According to r²SCAN+rVV10, Rb2RhS2 (Immm) has a ΔHf of -0.96 eV per atom. At the DFT-r2SCAN level, YCuSnSe3 (P21/m) shows a ΔHf of -1.09 eV per atom. At the r²SCAN+U+rVV10 level, Ni(UO2)2(AsO4)2·12H2O (P-1) shows a ΔHf of -1.49 eV per atom. At the DFT-r2SCAN level, VRh2Pt (P4/mmm) shows a ΔHf of -0.47 eV per atom. According to DFT-r2SCAN, Rb3BiV2O8 (P-3m1) has a ΔHf of -2.30 eV per atom. At the DFT-r2SCAN level, Sr2BiAlO6 (Fm-3m) shows a ΔHf of -2.47 eV per atom. At the DFT-r2SCAN level, ZrTa2Nb3 (P4/mmm) shows a ΔHf of 0.05 eV per atom. At the DFT-r2SCAN level, VCrMn (P4mm) shows a ΔHf of -0.12 eV per atom. At the r²SCAN+rVV10 level, C10H8N6O7 (P-1) shows a ΔHf of -0.17 eV per atom. According to DFT-r2SCAN, Rb2LiGa3F12 (R-3m) has a ΔHf of -3.02 eV per atom. According to DFT-r2SCAN, V6CrPt (Amm2) has a ΔHf of -0.20 eV per atom. According to DFT-r2SCAN, RbLu2CuSeS3 (Cmcm) has a ΔHf of -1.80 eV per atom. According to r²SCAN+rVV10, C4H6AgN3O3S (P-1) has a ΔHf of -0.13 eV per atom. According to r²SCAN+rVV10, TlYGeTe3 (P2_1/m) has a ΔHf of -0.81 eV per atom. According to DFT-r2SCAN, thermessaite (K2Al(SO4)F3) has a ΔHf of -2.73 eV per atom. According to DFT-r2SCAN, Sr2CaBiO6 (R-3) has a ΔHf of -2.22 eV per atom.